Within PBEsol, Ca6AsNSb2 (space group Fm-3m) (remark: doubtful: the cell and its end members may not have kept one structure) is found to have a mixing enthalpy with respect to Pm-3m Ca3NSb and Pm-3m Ca3AsSb of -11.35 meV/atom.